At the r2SCAN level, the TaN(11-20) surface (P-6m2, hexagonal) (7.3 Å thick film) (remark: doubtful: it includes the strain energy of another functional's geometry) shows a surface energy of 3.47 J/m².